First-principles data

r²SCAN+rVV10 run on the Wulff shape of non-polar orthorhombic (Pbcn) Hf0.5Zr0.5O2, bare, built from the faces (001), (010), (011), (100), (101), (110), (111) (remark: not checked against measurements) finished: area share of the (101) faces = 8 %